Calculated properties

Calculations on Cd2Hg4Se5S (No. 8) with AM05 yield an average volume per atom of 28 A^3/atom. With SevenNet-0 (machine-learned potential), we obtain for Rh2ZnSi2 (No. 127) a formation energy of -0.6 eV per atom.